Simulation summary

| Compound | Space group | Functional | Result |
|---|---|---|---|
| Yb2Pt2Pb | P4/mbm | r2SCAN | closest Pt–Pt contact distance 2.80 Å; shortest Yb–Pt bond length 2.89 Å; shortest Pt–Pb bond length 3.03 Å |
| LaCuZn2Ga | Imm2 | r2SCAN | shortest Cu–Zn bond length 2.46 Å; shortest Cu–Ga bond length 2.48 Å; shortest La–Zn bond length 3.24 Å |